{"formula": "VSn", "case": "thin film exposing the (10-11) face, ≈8-Å-thick layer", "xc": "HSE06 hybrid DFT", "work function [eV]": 4.34}
{"formula": "La2Sc2BiSb", "sg": "I4mm", "case": "(100) surface, 9.0 Å film", "xc": "r2SCAN meta-GGA", "work function [eV]": 3.27}
{"formula": "ZrCo2Ni4(101)", "sg": "I4/mmm, #139", "case": "11.0 Å thin film", "xc": "r2SCAN meta-GGA", "work function [eV]": 4.75}
{"formula": "MoCr(110)", "sg": "Pm-3m, #221", "case": "6.3 Å thin film", "xc": "DFT-LDA", "work function [eV]": 5.07}
{"formula": "TiIrO4(110)", "sg": "I41md, #109", "case": "6.9 Å thin film", "xc": "DFT-LDA", "work function [eV]": 6.73}
{"formula": "Bi2AsS(11-20)", "sg": "R-3m, #166", "case": "8.0 Å thin film", "xc": "DFT-LDA", "work function [eV]": 4.33}
{"formula": "Sc2RhPd(110)", "sg": "P4/mmm, #123", "case": "4.5 Å thin film", "xc": "r2SCAN+SOC", "work function [eV]": 3.57}
{"formula": "Ti2Cr2CN3(11-20)", "sg": "R-3m, #166", "case": "4.4 Å thin film", "xc": "r2SCAN meta-GGA", "remark": "doubtful", "work function [eV]": 4.07}
{"formula": "Ti4SnN2O(11-20)", "sg": "P-6m2, #187", "case": "6.1 Å thin film", "xc": "HISS", "work function [eV]": 3.55}
{"formula": "NbPd8", "case": "thin film exposing the (100) face, approx. thickness: 8 Å, orientation: {110} (parent cubic basis), substitution: Pt for outermost Pd", "xc": "rMS-RPBEl", "work function [eV]": 5.24}
{"formula": "CoNiZnGe(110)", "sg": "F-43m, #216", "case": "4.0 Å thin film", "xc": "HSE06 hybrid DFT", "work function [eV]": 4.57}
{"formula": "HfTiSi", "case": "thin film exposing the (101) face, ca. 10 Å thick, in the ordered crystal's own setting, outermost Ti sites occupied by Zr", "xc": "DFT (PBEsol)", "work function [eV]": 3.24}
{"formula": "Ta4VMo", "case": "thin film exposing the (110) face, ~9 Å thick, outermost V replaced by Ti", "xc": "r2SCAN meta-GGA", "work function [eV]": 4.78}
{"formula": "CeRuSn(001)", "sg": "C2/m, #12", "case": "4.8 Å thin film", "xc": "r2SCAN+SOC", "work function [eV]": 3.68}
{"formula": "PtPd2Te6", "sg": "R-3", "case": "(10-11) surface, 11.3 Å film", "xc": "optPBE-vdW", "work function [eV]": 5.00}
{"formula": "ScNbSi(100)", "sg": "P4/nmm, #129", "case": "9.6 Å thin film", "xc": "DFT-LDA", "work function [eV]": 3.92}
{"formula": "PdAgSn2", "case": "thin film exposing the (11-20) face, ~10 Å thick, outermost Sn replaced by Bi", "xc": "r2SCAN meta-GGA", "work function [eV]": 4.36}
{"formula": "CdSn2As2(11-20)", "sg": "R-3m, #166", "case": "4.0 Å thin film", "xc": "r2SCAN meta-GGA", "work function [eV]": 4.48}
{"formula": "NiVO4(001)", "sg": "C2/m, #12", "case": "18.0 Å thin film", "xc": "r2SCAN+rVV10", "work function [eV]": 6.77}
{"formula": "Cs2TcBr6(110)", "sg": "Fm-3m, #225", "case": "14.8 Å thin film", "xc": "optB88-vdW", "work function [eV]": 5.57}
{"formula": "Sc2AlSi2(100)", "sg": "P4/mbm, #127", "case": "19.6 Å thin film", "xc": "DFT (PBEsol)", "work function [eV]": 3.58}
{"formula": "YPt2Cu2", "sg": "I4/mmm", "case": "(100) surface, 3.7 Å film", "xc": "vdW-DF-C09", "work function [eV]": 4.05}
{"formula": "Co3PtPd(11-20)", "sg": "R3m, #160", "case": "9.2 Å thin film", "xc": "r2SCAN meta-GGA", "work function [eV]": 4.59}
{"formula": "Co2Pt2NiAl", "case": "thin film exposing the (010) face, ca. 7 Å thick, in the ordered crystal's own setting, outermost Al sites occupied by Fe", "xc": "DFT-LDA", "work function [eV]": 5.00}